Simulation summary

Within rMS-RPBEl, Ti2Nb2Mo5 in Immm (remark: doubtful: it includes the strain energy of another functional's geometry) is found to have a formation energy referenced to the I4/mmm phases of Nb$_{4}$Mo$_{5}$ and Ti$_{4}$Mo$_{5}$ of 4.433 meV per atom.